Relaxed structures from a DFT study of Hf at the Σ3 (111)[1-10] symmetric tilt grain boundary in bcc Mo

They can include metastable forms and reference structures, such as a clean host or a free molecule. Learned potentials proposed many of the starting structures, and made any amorphous part.

A periodic cell (HfMo119), relaxed in r2SCAN with the first 20 atoms held:
120
Lattice="8.9117 0 0 4.4559 7.7178 0 0 0 27.8113" pbc="T T T"
Mo 3.343 1.931 0.007
Mo 7.799 1.931 0.007
Mo 5.571 5.79 0.007
Mo 10.027 5.79 0.007
Mo 1.059 0.777 1.217
Mo 5.514 0.777 1.217
Mo 3.287 4.636 1.217
Mo 7.742 4.636 1.217
Mo 5.517 3.34 1.918
Mo 9.973 3.34 1.918
Mo 7.745 7.199 1.918
Mo 12.201 7.199 1.918
Mo 5.622 3.091 25.906
Mo 10.078 3.091 25.906
Mo 7.85 6.95 25.906
Mo 12.306 6.95 25.906
Mo 1.17 0.511 26.603
Mo 5.626 0.511 26.603
Mo 3.398 4.37 26.603
Mo 7.854 4.37 26.603
Mo 3.286 2.06 2.854
Mo 7.742 2.059 2.853
Mo 5.514 5.919 2.854
Mo 9.97 5.919 2.854
Mo 1.063 0.764 3.783
Mo 5.519 0.764 3.783
Mo 3.291 4.624 3.783
Mo 7.747 4.623 3.785
Mo 5.516 3.342 4.672
Mo 9.972 3.342 4.671
Mo 7.744 7.2 4.672
Mo 12.2 7.201 4.674
Mo 3.288 2.051 5.568
Mo 7.745 2.05 5.571
Mo 5.516 5.908 5.57
Mo 9.972 5.908 5.571
Mo 1.065 0.763 6.494
Mo 5.516 0.763 6.495
Mo 3.29 4.618 6.494
Mo 7.746 4.62 6.491
Mo 5.52 3.332 7.394
Mo 9.975 3.332 7.395
Mo 7.747 7.191 7.392
Mo 12.203 7.191 7.392
Mo 3.292 2.046 8.322
Mo 7.748 2.046 8.312
Mo 5.518 5.905 8.311
Mo 9.976 5.904 8.311
Mo 1.059 0.753 9.21
Mo 5.524 0.753 9.209
Mo 3.292 4.618 9.211
Mo 7.747 4.614 9.216
Mo 5.528 3.322 10.103
Mo 9.974 3.322 10.106
Mo 7.751 7.171 10.099
Mo 12.206 7.179 10.108
Mo 3.294 2.035 11.012
Mo 7.751 2.026 11.026
Mo 5.508 5.9 11.024
Mo 9.992 5.898 11.025
Mo 1.068 0.739 11.96
Mo 5.526 0.74 11.958
Mo 3.297 4.602 11.961
Mo 7.755 4.592 11.96
Mo 5.564 3.34 12.682
Mo 9.948 3.334 12.695
Mo 7.752 7.109 12.662
Mo 12.207 7.174 12.689
Hf 3.341 1.926 13.912
Mo 7.796 1.905 13.907
Mo 5.549 5.8 13.919
Mo 10.043 5.799 13.914
Mo 5.657 3.138 15.144
Mo 7.841 6.935 15.125
Mo 12.297 6.972 15.133
Mo 10.015 3.145 15.158
Mo 1.154 0.543 15.863
Mo 5.615 0.542 15.864
Mo 3.384 4.404 15.861
Mo 7.836 4.406 15.862
Mo 3.387 1.823 16.811
Mo 7.841 1.808 16.798
Mo 5.607 5.689 16.797
Mo 10.08 5.691 16.798
Mo 5.62 3.114 17.721
Mo 10.064 3.114 17.723
Mo 7.842 6.963 17.716
Mo 12.299 6.967 17.715
Mo 1.158 0.528 18.612
Mo 5.622 0.528 18.612
Mo 3.39 4.394 18.614
Mo 7.846 4.389 18.607
Mo 3.39 1.815 19.5
Mo 7.846 1.815 19.511
Mo 5.619 5.676 19.511
Mo 10.075 5.676 19.511
Mo 5.619 3.098 20.429
Mo 10.075 3.098 20.43
Mo 7.847 6.957 20.428
Mo 12.303 6.958 20.43
Mo 1.167 0.524 21.328
Mo 5.618 0.524 21.328
Mo 3.393 4.378 21.327
Mo 7.849 4.381 21.331
Mo 3.394 1.802 22.253
Mo 7.85 1.803 22.252
Mo 5.623 5.662 22.251
Mo 10.078 5.662 22.251
Mo 12.307 6.947 23.148
Mo 5.624 3.088 23.151
Mo 10.079 3.088 23.15
Mo 7.851 6.946 23.151
Mo 1.165 0.521 24.04
Mo 5.622 0.521 24.04
Mo 3.394 4.381 24.04
Mo 7.85 4.38 24.037
Mo 3.397 1.796 24.968
Mo 7.854 1.796 24.968
Mo 5.626 5.655 24.969
Mo 10.082 5.655 24.969

A periodic cell (HfMo119), relaxed in r2SCAN with the first 20 atoms held:
120
Lattice="8.9117 0 0 4.4559 7.7178 0 0 0 27.8113" pbc="T T T"
Mo 3.343 1.931 0.007
Mo 7.799 1.931 0.007
Mo 5.571 5.79 0.007
Mo 10.027 5.79 0.007
Mo 1.059 0.777 1.217
Mo 5.514 0.777 1.217
Mo 3.287 4.636 1.217
Mo 7.742 4.636 1.217
Mo 5.517 3.34 1.918
Mo 9.973 3.34 1.918
Mo 7.745 7.199 1.918
Mo 12.201 7.199 1.918
Mo 5.622 3.091 25.906
Mo 10.078 3.091 25.906
Mo 7.85 6.95 25.906
Mo 12.306 6.95 25.906
Mo 1.17 0.511 26.603
Mo 5.626 0.511 26.603
Mo 3.398 4.37 26.603
Mo 7.854 4.37 26.603
Mo 3.286 2.062 2.856
Mo 7.742 2.062 2.856
Mo 5.514 5.92 2.856
Mo 9.97 5.92 2.856
Mo 1.063 0.766 3.787
Mo 5.518 0.765 3.787
Mo 3.29 4.626 3.788
Mo 7.747 4.626 3.788
Mo 5.516 3.344 4.677
Mo 9.972 3.344 4.676
Mo 7.745 7.203 4.675
Mo 12.2 7.203 4.675
Mo 3.29 2.053 5.576
Mo 7.743 2.054 5.575
Mo 5.517 5.911 5.577
Mo 9.972 5.912 5.581
Mo 1.062 0.766 6.496
Mo 5.518 0.765 6.498
Mo 3.29 4.624 6.498
Mo 7.747 4.624 6.498
Mo 5.519 3.338 7.404
Mo 9.975 3.335 7.4
Mo 7.745 7.197 7.402
Mo 12.204 7.197 7.402
Mo 3.294 2.052 8.32
Mo 7.744 2.052 8.32
Mo 5.519 5.908 8.32
Mo 9.976 5.91 8.322
Mo 1.063 0.761 9.218
Mo 5.519 0.753 9.226
Mo 3.283 4.625 9.227
Mo 7.755 4.626 9.227
Mo 5.522 3.326 10.121
Mo 9.978 3.332 10.109
Mo 7.758 7.181 10.113
Mo 12.2 7.181 10.113
Mo 3.303 2.047 11.03
Mo 7.737 2.049 11.028
Mo 5.523 5.894 11.03
Mo 9.979 5.904 11.089
Mo 1.073 0.741 11.921
Mo 5.525 0.735 12
Mo 3.283 4.615 11.998
Mo 7.767 4.614 11.995
Mo 5.523 3.324 12.673
Mo 9.976 3.258 12.668
Mo 7.703 7.209 12.695
Mo 12.259 7.215 12.686
Mo 3.372 1.96 13.903
Mo 7.768 1.956 13.902
Mo 5.565 5.737 13.893
Mo 10.035 5.769 14.001
Mo 5.616 3.106 15.103
Mo 10.079 3.258 15.105
Mo 7.967 6.894 15.104
Mo 12.177 6.888 15.104
Hf 1.161 0.535 15.476
Mo 5.618 0.557 15.861
Mo 3.408 4.386 15.876
Mo 7.828 4.385 15.868
Mo 3.418 1.833 16.776
Mo 7.823 1.833 16.771
Mo 5.619 5.646 16.778
Mo 10.076 5.676 16.854
Mo 5.621 3.102 17.709
Mo 10.074 3.067 17.684
Mo 7.82 6.98 17.694
Mo 12.331 6.982 17.691
Mo 1.167 0.524 18.604
Mo 5.623 0.525 18.608
Mo 3.395 4.384 18.613
Mo 7.85 4.384 18.611
Mo 3.399 1.815 19.499
Mo 7.846 1.815 19.499
Mo 5.623 5.665 19.498
Mo 10.08 5.667 19.496
Mo 5.623 3.095 20.42
Mo 10.079 3.098 20.421
Mo 7.856 6.951 20.421
Mo 12.302 6.951 20.421
Mo 1.169 0.518 21.305
Mo 5.624 0.514 21.323
Mo 3.393 4.381 21.324
Mo 7.855 4.381 21.324
Mo 3.396 1.799 22.24
Mo 7.854 1.799 22.24
Mo 5.625 5.662 22.241
Mo 10.081 5.66 22.248
Mo 5.626 3.086 23.145
Mo 10.081 3.081 23.14
Mo 7.85 6.947 23.141
Mo 12.313 6.948 23.14
Mo 1.167 0.52 24.039
Mo 5.623 0.521 24.036
Mo 3.396 4.378 24.036
Mo 7.851 4.378 24.036
Mo 3.399 1.796 24.965
Mo 7.854 1.796 24.965
Mo 5.627 5.653 24.965
Mo 10.082 5.654 24.96

A periodic cell (HfMo119), relaxed in r2SCAN with the first 20 atoms held:
120
Lattice="8.9117 0 0 4.4559 7.7178 0 0 0 27.8113" pbc="T T T"
Mo 3.343 1.931 0.007
Mo 7.799 1.931 0.007
Mo 5.571 5.79 0.007
Mo 10.027 5.79 0.007
Mo 1.059 0.777 1.217
Mo 5.514 0.777 1.217
Mo 3.287 4.636 1.217
Mo 7.742 4.636 1.217
Mo 5.517 3.34 1.918
Mo 9.973 3.34 1.918
Mo 7.745 7.199 1.918
Mo 12.201 7.199 1.918
Mo 5.622 3.091 25.906
Mo 10.078 3.091 25.906
Mo 7.85 6.95 25.906
Mo 12.306 6.95 25.906
Mo 1.17 0.511 26.603
Mo 5.626 0.511 26.603
Mo 3.398 4.37 26.603
Mo 7.854 4.37 26.603
Mo 3.286 2.062 2.858
Mo 7.741 2.062 2.858
Mo 5.514 5.92 2.858
Mo 9.969 5.921 2.863
Mo 1.062 0.767 3.784
Mo 5.518 0.768 3.786
Mo 3.291 4.626 3.787
Mo 7.745 4.626 3.786
Mo 5.516 3.345 4.677
Mo 9.972 3.34 4.681
Mo 7.739 7.206 4.683
Mo 12.204 7.206 4.682
Mo 3.286 2.053 5.582
Mo 7.745 2.053 5.582
Mo 5.516 5.915 5.581
Mo 9.972 5.912 5.574
Mo 1.06 0.768 6.516
Mo 5.517 0.763 6.497
Mo 3.285 4.627 6.499
Mo 7.749 4.627 6.499
Mo 5.518 3.338 7.402
Mo 9.974 3.343 7.402
Mo 7.749 7.195 7.402
Mo 12.198 7.194 7.401
Mo 3.296 2.053 8.323
Mo 7.741 2.054 8.324
Mo 5.519 5.906 8.323
Mo 9.973 5.913 8.327
Mo 1.062 0.762 9.22
Mo 5.518 0.762 9.21
Mo 3.291 4.621 9.214
Mo 7.746 4.621 9.213
Mo 5.52 3.331 10.113
Mo 9.978 3.296 10.129
Mo 7.715 7.202 10.137
Mo 12.237 7.2 10.134
Mo 3.319 2.057 11.046
Mo 7.723 2.057 11.044
Mo 9.976 5.9 10.969
Mo 5.521 5.872 11.054
Mo 5.524 0.769 11.943
Mo 3.313 4.598 11.963
Mo 7.733 4.597 11.957
Hf 1.067 0.75 12.353
Mo 5.521 3.321 12.718
Mo 9.977 3.463 12.721
Mo 7.884 7.112 12.714
Mo 12.073 7.113 12.718
Mo 10.018 5.807 13.824
Mo 3.384 1.938 13.924
Mo 7.751 1.947 13.928
Mo 5.576 5.745 13.927
Mo 5.618 3.104 15.147
Mo 10.074 3.05 15.127
Mo 7.787 6.992 15.15
Mo 12.36 6.992 15.139
Mo 5.617 0.52 15.823
Mo 3.378 4.401 15.825
Mo 7.858 4.401 15.827
Mo 1.158 0.543 15.902
Mo 10.078 5.675 16.732
Mo 3.4 1.822 16.793
Mo 7.841 1.82 16.793
Mo 5.62 5.66 16.795
Mo 5.619 3.102 17.701
Mo 10.075 3.112 17.71
Mo 7.852 6.959 17.712
Mo 12.297 6.959 17.71
Mo 1.166 0.524 18.605
Mo 5.623 0.514 18.595
Mo 3.387 4.387 18.597
Mo 7.859 4.387 18.596
Mo 3.397 1.812 19.502
Mo 7.848 1.812 19.502
Mo 5.623 5.667 19.501
Mo 10.079 5.67 19.499
Mo 5.623 3.093 20.418
Mo 10.079 3.092 20.421
Mo 7.849 6.954 20.421
Mo 12.309 6.953 20.421
Mo 1.168 0.519 21.326
Mo 5.624 0.518 21.323
Mo 3.395 4.377 21.324
Mo 7.852 4.378 21.323
Mo 3.398 1.8 22.245
Mo 7.851 1.8 22.246
Mo 5.625 5.657 22.246
Mo 10.081 5.658 22.241
Mo 5.626 3.085 23.145
Mo 10.081 3.086 23.147
Mo 7.853 6.944 23.147
Mo 12.309 6.944 23.147
Mo 1.167 0.52 24.035
Mo 5.623 0.518 24.035
Mo 3.395 4.379 24.035
Mo 7.852 4.379 24.035
Mo 3.399 1.795 24.966
Mo 7.854 1.795 24.966
Mo 5.626 5.654 24.966
Mo 10.082 5.654 24.966

A periodic cell (HfMo119), relaxed in r2SCAN with the first 20 atoms held:
120
Lattice="8.9117 0 0 4.4559 7.7178 0 0 0 27.8113" pbc="T T T"
Mo 3.343 1.931 0.007
Mo 7.799 1.931 0.007
Mo 5.571 5.79 0.007
Mo 10.027 5.79 0.007
Mo 1.059 0.777 1.217
Mo 5.514 0.777 1.217
Mo 3.287 4.636 1.217
Mo 7.742 4.636 1.217
Mo 5.517 3.34 1.918
Mo 9.973 3.34 1.918
Mo 7.745 7.199 1.918
Mo 12.201 7.199 1.918
Mo 5.622 3.091 25.906
Mo 10.078 3.091 25.906
Mo 7.85 6.95 25.906
Mo 12.306 6.95 25.906
Mo 1.17 0.511 26.603
Mo 5.626 0.511 26.603
Mo 3.398 4.37 26.603
Mo 7.854 4.37 26.603
Mo 3.283 2.066 2.854
Mo 7.739 2.065 2.854
Mo 5.511 5.924 2.855
Mo 9.967 5.924 2.855
Mo 1.059 0.773 3.788
Mo 5.514 0.773 3.788
Mo 3.287 4.632 3.788
Mo 7.742 4.632 3.787
Mo 5.511 3.353 4.675
Mo 9.966 3.353 4.675
Mo 7.738 7.212 4.675
Mo 12.194 7.212 4.675
Mo 3.281 2.065 5.577
Mo 7.737 2.065 5.577
Mo 5.509 5.924 5.577
Mo 9.965 5.924 5.577
Mo 1.052 0.78 6.496
Mo 5.509 0.78 6.496
Mo 3.281 4.64 6.496
Mo 7.737 4.639 6.496
Mo 5.508 3.355 7.4
Mo 9.964 3.355 7.399
Mo 7.736 7.213 7.401
Mo 12.192 7.213 7.401
Mo 3.279 2.071 8.318
Mo 7.734 2.071 8.319
Mo 5.506 5.931 8.319
Mo 9.962 5.931 8.319
Mo 1.049 0.786 9.222
Mo 5.505 0.786 9.222
Mo 3.277 4.644 9.222
Mo 7.733 4.644 9.223
Mo 5.508 3.348 10.112
Mo 9.964 3.349 10.109
Mo 7.736 7.209 10.114
Mo 12.192 7.208 10.115
Mo 3.277 2.073 11.041
Mo 7.731 2.071 11.042
Mo 5.504 5.933 11.037
Mo 9.961 5.935 11.039
Mo 1.048 0.774 11.974
Mo 5.513 0.773 11.98
Mo 3.28 4.638 11.967
Mo 7.737 4.635 11.966
Mo 5.506 3.36 12.689
Mo 9.958 3.359 12.683
Mo 7.731 7.209 12.693
Mo 12.191 7.21 12.709
Mo 3.336 1.938 13.832
Mo 7.797 1.928 13.881
Mo 5.571 5.786 13.868
Mo 10.022 5.786 13.875
Mo 5.648 3.077 15.113
Mo 10.077 3.078 15.106
Mo 7.864 6.915 15.119
Mo 12.318 6.93 15.138
Mo 1.135 0.481 15.797
Mo 5.673 0.482 15.797
Mo 3.405 4.415 15.798
Mo 7.859 4.367 15.797
Hf 3.406 1.79 16.731
Mo 7.864 1.787 16.764
Mo 5.636 5.643 16.763
Mo 10.091 5.642 16.764
Mo 5.67 3.099 17.711
Mo 10.048 3.1 17.709
Mo 7.859 6.895 17.714
Mo 12.314 6.939 17.71
Mo 1.179 0.5 18.599
Mo 5.633 0.501 18.598
Mo 3.406 4.36 18.597
Mo 7.862 4.36 18.584
Mo 3.405 1.791 19.537
Mo 7.861 1.78 19.506
Mo 5.623 5.654 19.506
Mo 10.099 5.653 19.506
Mo 5.64 3.081 20.419
Mo 10.079 3.081 20.418
Mo 7.859 6.925 20.419
Mo 12.315 6.936 20.42
Mo 1.172 0.501 21.329
Mo 5.635 0.501 21.329
Mo 3.403 4.367 21.329
Mo 7.859 4.362 21.318
Mo 3.403 1.787 22.232
Mo 7.859 1.786 22.244
Mo 5.628 5.648 22.244
Mo 10.089 5.648 22.244
Mo 5.63 3.076 23.143
Mo 10.086 3.076 23.143
Mo 7.858 6.935 23.144
Mo 12.314 6.935 23.148
Mo 1.174 0.515 24.033
Mo 5.624 0.514 24.033
Mo 3.399 4.368 24.034
Mo 7.855 4.372 24.035
Mo 3.401 1.791 24.97
Mo 7.856 1.791 24.968
Mo 5.628 5.649 24.968
Mo 10.085 5.649 24.968

A periodic cell (HfMo119), relaxed in r2SCAN with the first 20 atoms held:
120
Lattice="8.9117 0 0 4.4559 7.7178 0 0 0 27.8113" pbc="T T T"
Mo 3.343 1.931 0.007
Mo 7.799 1.931 0.007
Mo 5.571 5.79 0.007
Mo 10.027 5.79 0.007
Mo 1.059 0.777 1.217
Mo 5.514 0.777 1.217
Mo 3.287 4.636 1.217
Mo 7.742 4.636 1.217
Mo 5.517 3.34 1.918
Mo 9.973 3.34 1.918
Mo 7.745 7.199 1.918
Mo 12.201 7.199 1.918
Mo 5.622 3.091 25.906
Mo 10.078 3.091 25.906
Mo 7.85 6.95 25.906
Mo 12.306 6.95 25.906
Mo 1.17 0.511 26.603
Mo 5.626 0.511 26.603
Mo 3.398 4.37 26.603
Mo 7.854 4.37 26.603
Mo 3.284 2.067 2.853
Mo 7.74 2.067 2.855
Mo 5.512 5.925 2.854
Mo 9.968 5.925 2.854
Mo 1.062 0.778 3.789
Mo 5.513 0.778 3.789
Mo 3.288 4.631 3.789
Mo 7.744 4.634 3.787
Mo 5.513 3.356 4.68
Mo 9.968 3.356 4.68
Mo 7.74 7.216 4.678
Mo 12.196 7.215 4.674
Mo 3.283 2.069 5.59
Mo 7.739 2.066 5.577
Mo 5.509 5.93 5.578
Mo 9.969 5.93 5.577
Mo 1.052 0.783 6.493
Mo 5.515 0.783 6.493
Mo 3.283 4.648 6.493
Mo 7.739 4.644 6.504
Mo 5.52 3.365 7.403
Mo 9.958 3.365 7.402
Mo 7.739 7.208 7.405
Mo 12.195 7.217 7.402
Mo 3.283 2.076 8.285
Mo 7.739 2.065 8.316
Mo 5.502 5.942 8.316
Mo 9.975 5.943 8.316
Mo 1.054 0.791 9.225
Mo 5.51 0.791 9.225
Mo 3.282 4.648 9.226
Mo 7.738 4.648 9.239
Mo 5.549 3.379 10.111
Mo 9.932 3.378 10.109
Mo 7.74 7.17 10.116
Mo 12.196 7.213 10.113
Hf 3.284 2.075 11.093
Mo 7.737 2.082 11.061
Mo 5.512 5.939 11.059
Mo 9.963 5.94 11.059
Mo 1.014 0.762 12.027
Mo 5.557 0.762 12.027
Mo 7.742 4.643 12.025
Mo 3.285 4.693 12.027
Mo 5.521 3.371 12.706
Mo 9.955 3.371 12.701
Mo 7.737 7.205 12.717
Mo 12.194 7.221 12.681
Mo 5.569 5.784 13.947
Mo 3.345 1.916 13.994
Mo 7.798 1.93 13.962
Mo 10.024 5.784 13.952
Mo 5.635 3.064 15.129
Mo 10.078 3.065 15.126
Mo 7.858 6.92 15.138
Mo 12.309 6.928 15.111
Mo 1.167 0.497 15.849
Mo 3.398 4.363 15.842
Mo 5.628 0.498 15.855
Mo 7.854 4.36 15.859
Mo 3.401 1.78 16.78
Mo 7.858 1.778 16.785
Mo 5.627 5.638 16.78
Mo 10.088 5.636 16.783
Mo 5.625 3.074 17.71
Mo 10.083 3.073 17.708
Mo 7.854 6.933 17.714
Mo 12.31 6.932 17.707
Mo 1.175 0.494 18.601
Mo 5.629 0.494 18.601
Mo 3.402 4.353 18.601
Mo 7.857 4.354 18.6
Mo 3.401 1.785 19.504
Mo 7.857 1.784 19.502
Mo 5.628 5.643 19.502
Mo 10.086 5.643 19.502
Mo 5.628 3.071 20.422
Mo 10.084 3.072 20.421
Mo 7.856 6.931 20.423
Mo 12.312 6.931 20.421
Mo 1.172 0.499 21.326
Mo 5.628 0.499 21.326
Mo 3.4 4.359 21.326
Mo 7.856 4.358 21.326
Mo 3.4 1.785 22.244
Mo 7.856 1.785 22.245
Mo 5.628 5.643 22.244
Mo 10.084 5.643 22.245
Mo 5.628 3.073 23.148
Mo 10.084 3.073 23.147
Mo 7.856 6.932 23.148
Mo 12.312 6.932 23.148
Mo 1.17 0.511 24.035
Mo 5.625 0.511 24.035
Mo 3.397 4.37 24.035
Mo 7.853 4.37 24.035
Mo 3.4 1.79 24.969
Mo 7.856 1.79 24.968
Mo 5.627 5.649 24.968
Mo 10.084 5.649 24.968

A periodic cell (HfMo119), relaxed in r2SCAN with the first 20 atoms held:
120
Lattice="8.9117 0 0 4.4559 7.7178 0 0 0 27.8113" pbc="T T T"
Mo 3.343 1.931 0.007
Mo 7.799 1.931 0.007
Mo 5.571 5.79 0.007
Mo 10.027 5.79 0.007
Mo 1.059 0.777 1.217
Mo 5.514 0.777 1.217
Mo 3.287 4.636 1.217
Mo 7.742 4.636 1.217
Mo 5.517 3.34 1.918
Mo 9.973 3.34 1.918
Mo 7.745 7.199 1.918
Mo 12.201 7.199 1.918
Mo 5.622 3.091 25.906
Mo 10.078 3.091 25.906
Mo 7.85 6.95 25.906
Mo 12.306 6.95 25.906
Mo 1.17 0.511 26.603
Mo 5.626 0.511 26.603
Mo 3.398 4.37 26.603
Mo 7.854 4.37 26.603
Mo 3.285 2.065 2.854
Mo 7.741 2.065 2.854
Mo 5.513 5.924 2.854
Mo 9.969 5.924 2.853
Mo 1.062 0.773 3.786
Mo 5.518 0.773 3.786
Mo 3.289 4.632 3.787
Mo 7.745 4.632 3.787
Mo 5.515 3.353 4.674
Mo 9.971 3.353 4.674
Mo 7.743 7.212 4.675
Mo 12.198 7.212 4.675
Mo 3.287 2.065 5.575
Mo 7.742 2.065 5.575
Mo 5.514 5.923 5.575
Mo 9.97 5.923 5.576
Mo 1.059 0.78 6.494
Mo 5.515 0.78 6.495
Mo 3.288 4.639 6.495
Mo 7.744 4.639 6.495
Mo 5.516 3.354 7.399
Mo 9.972 3.354 7.399
Mo 7.743 7.213 7.399
Mo 12.2 7.213 7.399
Mo 3.286 2.07 8.316
Mo 7.745 2.07 8.316
Mo 5.516 5.932 8.316
Mo 9.972 5.93 8.319
Mo 1.059 0.785 9.219
Mo 5.515 0.783 9.219
Mo 3.286 4.644 9.22
Mo 7.744 4.644 9.219
Mo 5.518 3.349 10.095
Mo 9.974 3.349 10.108
Mo 7.747 7.207 10.109
Mo 12.201 7.207 10.108
Mo 3.288 2.073 11.042
Mo 7.744 2.073 11.041
Mo 5.516 5.933 11.04
Mo 9.972 5.932 11.046
Mo 1.067 0.774 11.979
Mo 5.521 0.777 11.988
Mo 3.292 4.634 11.982
Mo 7.75 4.633 11.983
Mo 5.517 3.361 12.642
Mo 9.973 3.348 12.669
Mo 7.743 7.214 12.671
Mo 12.206 7.215 12.67
Mo 3.341 1.926 13.907
Mo 7.805 1.926 13.905
Mo 5.573 5.796 13.903
Mo 10.03 5.783 13.915
Mo 5.627 3.075 15.038
Mo 10.085 3.092 15.089
Mo 7.869 6.927 15.089
Mo 12.299 6.926 15.088
Mo 1.171 0.509 15.816
Mo 5.626 0.514 15.809
Mo 3.401 4.369 15.814
Mo 7.85 4.369 15.811
Mo 3.362 1.768 16.736
Mo 7.897 1.767 16.735
Mo 10.085 5.647 16.748
Mo 5.629 5.691 16.737
Hf 5.629 3.075 17.692
Mo 10.082 3.081 17.685
Mo 7.855 6.941 17.685
Mo 12.311 6.941 17.685
Mo 1.174 0.503 18.596
Mo 5.63 0.456 18.609
Mo 3.363 4.384 18.608
Mo 7.897 4.384 18.608
Mo 3.394 1.787 19.494
Mo 7.865 1.787 19.496
Mo 5.63 5.658 19.49
Mo 10.085 5.65 19.482
Mo 10.085 3.067 20.424
Mo 7.847 6.942 20.425
Mo 12.322 6.941 20.425
Mo 5.629 3.077 20.465
Mo 1.173 0.503 21.322
Mo 5.629 0.495 21.32
Mo 3.393 4.368 21.32
Mo 7.864 4.368 21.32
Mo 3.396 1.786 22.248
Mo 7.862 1.786 22.247
Mo 10.084 5.647 22.237
Mo 5.629 5.653 22.247
Mo 5.629 3.076 23.13
Mo 10.085 3.076 23.142
Mo 7.856 6.936 23.142
Mo 12.314 6.936 23.142
Mo 1.169 0.513 24.036
Mo 5.626 0.513 24.035
Mo 3.397 4.372 24.034
Mo 7.854 4.372 24.035
Mo 3.402 1.793 24.961
Mo 7.854 1.793 24.961
Mo 5.628 5.647 24.962
Mo 10.084 5.65 24.964

A periodic cell (HfMo119), relaxed in r2SCAN with the first 20 atoms held:
120
Lattice="8.9117 0 0 4.4559 7.7178 0 0 0 27.8113" pbc="T T T"
Mo 3.343 1.931 0.007
Mo 7.799 1.931 0.007
Mo 5.571 5.79 0.007
Mo 10.027 5.79 0.007
Mo 1.059 0.777 1.217
Mo 5.514 0.777 1.217
Mo 3.287 4.636 1.217
Mo 7.742 4.636 1.217
Mo 5.517 3.34 1.918
Mo 9.973 3.34 1.918
Mo 7.745 7.199 1.918
Mo 12.201 7.199 1.918
Mo 5.622 3.091 25.906
Mo 10.078 3.091 25.906
Mo 7.85 6.95 25.906
Mo 12.306 6.95 25.906
Mo 1.17 0.511 26.603
Mo 5.626 0.511 26.603
Mo 3.398 4.37 26.603
Mo 7.854 4.37 26.603
Mo 3.284 2.064 2.85
Mo 7.74 2.063 2.85
Mo 5.512 5.923 2.85
Mo 9.968 5.922 2.852
Mo 1.06 0.77 3.787
Mo 5.515 0.769 3.786
Mo 3.287 4.63 3.786
Mo 7.744 4.63 3.786
Mo 5.512 3.349 4.667
Mo 9.968 3.35 4.669
Mo 7.74 7.208 4.669
Mo 12.196 7.208 4.669
Mo 3.286 2.062 5.574
Mo 7.736 2.062 5.574
Mo 5.511 5.916 5.574
Mo 9.967 5.919 5.574
Mo 1.056 0.774 6.488
Mo 5.511 0.774 6.491
Mo 3.284 4.632 6.49
Mo 7.739 4.632 6.491
Mo 5.511 3.347 7.406
Mo 9.967 3.344 7.395
Mo 7.737 7.208 7.395
Mo 12.197 7.208 7.395
Mo 3.28 2.061 8.308
Mo 7.741 2.061 8.308
Mo 5.511 5.925 8.307
Mo 9.966 5.922 8.316
Mo 1.053 0.774 9.22
Mo 5.509 0.767 9.219
Mo 3.275 4.638 9.217
Mo 7.744 4.639 9.217
Mo 5.513 3.34 10.084
Mo 9.968 3.323 10.096
Mo 7.728 7.207 10.095
Mo 12.21 7.207 10.095
Mo 3.284 2.06 11.043
Mo 7.736 2.061 11.041
Mo 5.511 5.918 11.045
Mo 9.967 5.918 11.039
Mo 5.511 0.715 11.945
Mo 3.238 4.653 11.939
Mo 7.783 4.653 11.942
Mo 1.057 0.765 11.957
Mo 9.963 3.339 12.694
Mo 7.743 7.201 12.697
Mo 12.191 7.204 12.695
Hf 5.504 3.349 12.775
Mo 3.272 1.888 13.933
Mo 7.851 1.897 13.927
Mo 10.024 5.79 13.913
Mo 5.569 5.9 13.951
Mo 10.084 3.103 15.133
Mo 7.864 6.949 15.134
Mo 12.304 6.949 15.133
Mo 5.64 3.067 15.252
Mo 5.627 0.503 15.842
Mo 3.402 4.38 15.821
Mo 7.861 4.385 15.829
Mo 1.171 0.527 15.853
Mo 3.393 1.796 16.791
Mo 7.875 1.793 16.794
Mo 5.631 5.666 16.786
Mo 10.088 5.659 16.782
Mo 5.628 3.092 17.722
Mo 10.086 3.096 17.712
Mo 7.857 6.947 17.712
Mo 12.312 6.945 17.711
Mo 1.177 0.51 18.608
Mo 5.632 0.508 18.605
Mo 3.402 4.371 18.605
Mo 7.862 4.371 18.604
Mo 3.405 1.799 19.504
Mo 7.858 1.799 19.503
Mo 5.632 5.657 19.504
Mo 10.087 5.659 19.505
Mo 5.63 3.084 20.438
Mo 10.086 3.084 20.424
Mo 7.858 6.943 20.424
Mo 12.314 6.943 20.424
Mo 1.174 0.511 21.326
Mo 5.63 0.509 21.328
Mo 3.401 4.369 21.325
Mo 7.859 4.369 21.326
Mo 3.399 1.792 22.248
Mo 7.86 1.792 22.248
Mo 5.629 5.655 22.248
Mo 10.085 5.652 22.247
Mo 5.629 3.081 23.143
Mo 10.085 3.081 23.147
Mo 7.857 6.938 23.147
Mo 12.313 6.938 23.147
Mo 1.17 0.516 24.038
Mo 5.626 0.516 24.037
Mo 3.398 4.375 24.037
Mo 7.853 4.375 24.037
Mo 3.401 1.793 24.966
Mo 7.855 1.793 24.965
Mo 5.628 5.651 24.967
Mo 10.084 5.652 24.968
